Formula; Case; Method; Remark; Result
acidic hydrolysis of Si(OSiH3)(NH2)2-NHSiH3 (a SiON cluster model) at the Si-N bond by H3O⁺ in aqueous solution; 3 further explicit waters, etchant at 1 mol/L, associative path; ωB97M-V/SMD//B3LYP-D4; "this method missed its lab check; probably overstates the barrier, as another protonated group would leave first; ωB97M-V's Si-N barriers are far below those from measured etch rates"; "maximum Gibbs energy rise from the reactants or any minimum to a later transition state at 25 °C 50.1 kJ mol⁻¹; log10 of the reaction rate per bond in 1/s from the Eyring equation at 25 °C with 1 M etchant 4.0"
rupture of the Ge–H bond of the Ge model cluster GeH(GeH3)2–H by NH3(aq); 3 further explicit waters, etchant at 1 mol/L, an alternative to the lowest path found, direct path with no adduct; r2SCAN-D4/SMD//B3LYP-D4; "this method missed its lab check; ωB97M-V's barriers for Ge and SiGe are far above those from measured etch rates"; maximum Gibbs energy rise from the reactants or any minimum to a later transition state at 25 °C 159.7 kJ mol⁻¹
the aqueous cleavage of the Ge-H bond of Ge(GeH3)2F-H (a cluster model of germanium) by OH⁻; 3 further explicit waters, etchant at 1 mol/L, associative path; PBE0-D3(BJ)/SMD//B3LYP-D4; "this method missed its lab check; rough, as its top isn't a saddle; ωB97M-V's barriers for Ge and SiGe are far above those from measured etch rates"; "maximum Gibbs energy rise from the reactants or any minimum to a later transition state at 25 °C 93.5 kJ mol⁻¹; log10 of the reaction rate per bond in 1/s from the Eyring equation at 25 °C with 1 M etchant -3.6"
the aqueous cleavage of the Si-O bond of Si(OSiH3)F2-OSiH3 (a cluster model of SiO2) by water (helped by NH4⁺); 3 further explicit waters, etchant at 1 mol/L, associative path; LC-ωPBE-D3(BJ)/SMD//B3LYP-D4; this method missed its lab check; "maximum Gibbs energy rise from the reactants or any minimum to a later transition state at 25 °C 58.7 kJ mol⁻¹; log10 of the reaction rate per bond in 1/s from the Eyring equation at 25 °C with 1 M etchant 2.5"
aqueous cleavage of the Si-O bond of Si(OH)2-O in the ring Si(OH)2O(SiH2O)3 (a cluster model of SiO2) by H3PO4; 3 further explicit waters, etchant at 1 mol/L, associative path; LC-ωPBE-D3(BJ)/SMD//B3LYP-D4; this method missed its lab check; "maximum Gibbs energy rise from the reactants or any minimum to a later transition state at 25 °C 68.2 kJ mol⁻¹; log10 of the reaction rate per bond in 1/s from the Eyring equation at 25 °C with 1 M etchant 0.9"
aqueous cleavage of the B-O bond of B(OH)2-OSi(OH)3 (a cluster model of borosilicate glass) by HF2⁻ with NH4⁺; 3 further explicit waters, etchant at 1 mol/L, its parts already together, associative path; PBE0-D3(BJ)/SMD//B3LYP-D4; this method missed its lab check; "maximum Gibbs energy rise from the reactants or any minimum to a later transition state at 25 °C 38.0 kJ mol⁻¹; log10 of the per-bond transition state theory rate in s⁻¹ at 25 °C with 1 M preformed etchant complex 6.1"
the aqueous cleavage of the Ge-Si bond of Ge(GeH3)2(OH)-SiH3 (a cluster model of SiGe) by HF; 3 further explicit waters, etchant at 1 mol/L, direct path with no adduct; PBE0-D3(BJ)/SMD//B3LYP-D4; "this method missed its lab check; ωB97M-V's barriers for Ge and SiGe are far above those from measured etch rates"; "maximum Gibbs energy rise from the reactants or any minimum to a later transition state at 25 °C 152.0 kJ mol⁻¹; log10 of the reaction rate per bond in 1/s from the Eyring equation at 25 °C with 1 M etchant -13.8"
HF2⁻ attack with Si–N bond breaking at the SiF2-NH site of a SiF2NH(SiH2NH)2 ring cluster representing silicon nitride in aqueous medium; 3 further explicit waters, etchant at 1 mol/L, an alternative to the lowest path found, associative path; LC-ωPBE-D3(BJ)/SMD//B3LYP-D4; "this method missed its lab check; ωB97M-V's Si-N barriers are far below those from measured etch rates"; maximum Gibbs energy rise from the reactants or any minimum to a later transition state at 25 °C 65.7 kJ mol⁻¹
the aqueous cleavage of the Mo-O bond of MoO2(OH)-OMoO2OH (a cluster model of MoO3) by Cl⁻; 3 further explicit waters, etchant at 1 mol/L, a path on which the metal first binds the new group; PBE0-D3(BJ)/SMD//B3LYP-D4; "this method missed its lab check; the metal has fewer neighbors than in many solids, so may react far more easily than its film; the metal may hold too few waters; ωB97M-V's barriers on metals are below measured ones; forms with a further bridge, which can be much lower, were left out"; "maximum Gibbs energy rise from the reactants or any minimum to a later transition state at 25 °C 39.2 kJ mol⁻¹; log10 of the reaction rate per bond in 1/s from the Eyring equation at 25 °C with 1 M etchant 5.9"
SiGe cluster model Ge(SiH3)F2-H undergoing Ge-H oxidation by aqueous HO2⁻; 3 further explicit waters, etchant at 1 mol/L, an alternative to the lowest path found, multistep oxidation; r2SCAN-D4/SMD//B3LYP-D4; "this method missed its lab check; ωB97M-V's barriers for Ge and SiGe are far above those from measured etch rates"; maximum Gibbs energy rise from the reactants or any minimum to a later transition state at 25 °C 66.7 kJ mol⁻¹
breaking of the Si-O bond in a cluster model of SiO2, Si(OSiH3)(OH)2-OSiH3, on reaction with HF2⁻ in the aqueous phase; 3 further explicit waters, etchant at 1 mol/L, associative path; r2SCAN-D4/SMD//B3LYP-D4; this method missed its lab check; "maximum Gibbs energy rise from the reactants or any minimum to a later transition state at 25 °C 37.2 kJ mol⁻¹; log10 of the reaction rate per bond in 1/s from the Eyring equation at 25 °C with 1 M etchant 6.3"
reaction Si(OH)3-SiH3 + HF (Si-Si cleavage, aqueous, Si cluster model); 6 further explicit waters, etchant at 1 mol/L, associative path; r2SCAN-D4/SMD//B3LYP-D4; this method missed its lab check; "maximum Gibbs energy rise from the reactants or any minimum to a later transition state at 25 °C 68.4 kJ mol⁻¹; log10 of the reaction rate per bond in 1/s from the Eyring equation at 25 °C with 1 M etchant 0.8"
the aqueous oxidation of the Si-B bond of Si(OH)3-BH3⁻ (a cluster model of boron-doped silicon) by H2O2; 3 further explicit waters, etchant at 1 mol/L, one-step oxidation; PBE0-D3(BJ)/SMD//B3LYP-D4; "this method missed its lab check; B3LYP-D4 and ωB97M-V disagree, so the saddle may be misplaced"; "maximum Gibbs energy rise from the reactants or any minimum to a later transition state at 25 °C 117.9 kJ mol⁻¹; log10 of the reaction rate per bond in 1/s from the Eyring equation at 25 °C with 1 M etchant -7.9"
cleavage of the Ge–Ge bond in Ge(GeH3)F2-GeH3 (Ge cluster model) by F⁻ in aqueous solution; 3 further explicit waters, etchant at 1 mol/L, associative path; PBE0-D3(BJ)/SMD//B3LYP-D4; "this method missed its lab check; B3LYP-D4 and ωB97M-V disagree, so the saddle may be misplaced; ωB97M-V's barriers for Ge and SiGe are far above those from measured etch rates"; "maximum Gibbs energy rise from the reactants or any minimum to a later transition state at 25 °C 132.5 kJ mol⁻¹; log10 of the reaction rate per bond in 1/s from the Eyring equation at 25 °C with 1 M etchant -10.4"
aqueous cleavage of the Si-Cl bond of Si(SiH3)3-Cl (a cluster model of silicon after a halogen's etch) by HO2⁻ (keeping its O-O bond); 3 further explicit waters, etchant at 1 mol/L, associative path; ωB97M-V/C-PCM//B3LYP-D4; "this method missed its lab check; rough, as its top isn't a saddle"; "maximum Gibbs energy rise from the reactants or any minimum to a later transition state at 25 °C 33.8 kJ mol⁻¹; log10 of the reaction rate per bond in 1/s from the Eyring equation at 25 °C with 1 M etchant 6.9"
the aqueous cleavage of the Si-O bond of Si(CH3)3-OSiH3 (a cluster model of a low-k organosilicate) by NH2O⁻; 3 further explicit waters, etchant at 1 mol/L, associative path; PBE0-D3(BJ)/SMD//B3LYP-D4; this method missed its lab check; "maximum Gibbs energy rise from the reactants or any minimum to a later transition state at 25 °C 65.1 kJ mol⁻¹; log10 of the reaction rate per bond in 1/s from the Eyring equation at 25 °C with 1 M etchant 1.4"
the aqueous cleavage of the Ge-S bond of Ge(OH)3-SGeH3 (a cluster model of sulfur-passivated germanium) by acid hydrolysis with H3O⁺; 3 further explicit waters, etchant at 1 mol/L, an alternative to the lowest path found, associative path; r2SCAN-D4/SMD//B3LYP-D4; "this method missed its lab check; probably too high, as the hydronium must stay beside the bond"; maximum Gibbs energy rise from the reactants or any minimum to a later transition state at 25 °C 88.6 kJ mol⁻¹
oxidation of the Ge–Si bond in the SiGe cluster model Ge(GeH3)2(OH)-SiH3 by H2O2 in aqueous solution; 3 further explicit waters, etchant at 1 mol/L, multistep oxidation; PBE0-D3(BJ)/SMD//B3LYP-D4; "this method missed its lab check; ωB97M-V's barriers for Ge and SiGe are far above those from measured etch rates"; "maximum Gibbs energy rise from the reactants or any minimum to a later transition state at 25 °C 86.2 kJ mol⁻¹; log10 of the reaction rate per bond in 1/s from the Eyring equation at 25 °C with 1 M etchant -2.3"
Si-Si bond breaking in Si(OSiH3)3-SiH3 (cluster model of Si with a native oxide overlayer, etchant: HF2⁻, solvent: water); 3 further explicit waters, etchant at 1 mol/L, associative path; LC-ωPBE-D3(BJ)/SMD//B3LYP-D4; "this method missed its lab check; B3LYP-D4 and ωB97M-V disagree, so the saddle may be misplaced"; "maximum Gibbs energy rise from the reactants or any minimum to a later transition state at 25 °C 96.5 kJ mol⁻¹; log10 of the reaction rate per bond in 1/s from the Eyring equation at 25 °C with 1 M etchant -4.1"
oxidation of the Ge–S bond in the GeS2 cluster model GeH2(OH)-SGeH3 by Br2 in aqueous solution; 3 further explicit waters, etchant at 1 mol/L, an alternative to the lowest path found, multistep oxidation; LC-ωPBE-D3(BJ)/SMD//B3LYP-D4; "this method missed its lab check; rough, as a constrained structure stands in for a saddle; the vibrations don't confirm a saddle"; maximum Gibbs energy rise from the reactants or any minimum to a later transition state at 25 °C 38.9 kJ mol⁻¹
reaction in which peracetic acid oxidizes the Ge–Si bond of the SiGe model cluster GeH(SiH3)2–SiH3 in water; 3 further explicit waters, etchant at 1 mol/L, one-step oxidation; PBE0-D3(BJ)/SMD//B3LYP-D4; "this method missed its lab check; ωB97M-V's barriers for Ge and SiGe are far above those from measured etch rates"; "maximum Gibbs energy rise from the reactants or any minimum to a later transition state at 25 °C 99.7 kJ mol⁻¹; log10 of the reaction rate per bond in 1/s from the Eyring equation at 25 °C with 1 M etchant -4.7"
aqueous oxidation of the Si-H bond of SiH-H on an edge of a ten-atom cage cut from silicon and capped with H, as on a (100) face (a cluster model of silicon) by peracetic acid; 3 further explicit waters, etchant at 1 mol/L, multistep oxidation; r2SCAN-D4/SMD//B3LYP-D4; this method missed its lab check; "maximum Gibbs energy rise from the reactants or any minimum to a later transition state at 25 °C 84.9 kJ mol⁻¹; log10 of the reaction rate per bond in 1/s from the Eyring equation at 25 °C with 1 M etchant -2.1"
aqueous cleavage of the Si-O bond of Si(CH3)-O at a corner of the cage Si4O6, whose other corners bear H (a cluster model of a low-k organosilicate) by water; 3 further explicit waters, in pure water, direct path with no adduct; LC-ωPBE-D3(BJ)/SMD//B3LYP-D4; this method missed its lab check; "maximum Gibbs energy rise from the reactants or any minimum to a later transition state at 25 °C 81.0 kJ mol⁻¹; decadic logarithm of the Eyring–Polanyi rate per bond in s⁻¹ at 25 °C in neat water -1.4"
the aqueous oxidation of the Ge-Si bond of Ge(OH)3-SiH3 (a cluster model of SiGe) by H2O2; 3 further explicit waters, etchant at 1 mol/L, multistep oxidation; ωB97M-V/SMD//B3LYP-D4; "this method missed its lab check; ωB97M-V's barriers for Ge and SiGe are far above those from measured etch rates"; "maximum Gibbs energy rise from the reactants or any minimum to a later transition state at 25 °C 97.3 kJ mol⁻¹; log10 of the reaction rate per bond in 1/s from the Eyring equation at 25 °C with 1 M etchant -4.3"